Formula, Symmetry, System, Theory, Work function [eV]
(10-11)-oriented Pt3Cu2 surface, "R-3m, #166", 9.4 Å film, hybrid DFT (HSE06), 5.12